Simulation summary

WC-type HfS (space group P-6m2), (11-20) face, 6.7 Å film by LDA (remark: doubtful: it includes the strain energy of another functional's geometry) -> surface energy γ 2.13 J/m²
BaCrSeO6 (space group C2), neutral Cu interstitial, 27-atom cell, from the pure elements by MS0 (remark: doubtful: it includes the strain energy of another functional's geometry) -> defect formation energy 0.08 eV